[derived from r2SCAN, and from the RPA on the lowest face (on RPBE's orbitals, with r2SCAN's relaxation)] B11 TiAu [P4/nmm]: product of shear modulus and interatomic spacing divided by the surface energy in the random phase approximation = 9.3
[derived from r2SCAN+rVV10, and from the RPA on the lowest face (on RPBE's orbitals, with r2SCAN+rVV10's relaxation)] Zr2CuSb3 [P-4m2]: product of shear modulus and interatomic spacing divided by the surface energy in the random phase approximation = 15.4
[derived from r2SCAN, and from the RPA on the lowest face (on RPBE's orbitals, with r2SCAN's relaxation)] CrB-type YGe: product of shear modulus and interatomic spacing divided by the surface energy in the random phase approximation = 14.1
[derived from r2SCAN, and from the RPA on the lowest face (on RPBE's orbitals, with r2SCAN's relaxation)] Th2Cu2Tl [Cmmm]: product of shear modulus and interatomic spacing divided by the surface energy in the random phase approximation = 6.9